defect stannite ZnIn2Se4 (I-42m) was studied in DFT-PBE, where its lattice constant a equals 5.874 Å, its lattice constant c equals 11.57 Å, its density equals 5.084 g/cm³ and its mean distance to the nearest neighbour equals 2.541 Å. When ZnIn2Se4 (I-42m) is measured, a = 5.71, c = 11.449 Å (defect zincblende, MgIn2Te4 type). When ZnIn2Se4 (defect chalcopyrite, I-4) is measured, the density is 5.44 g/cm³.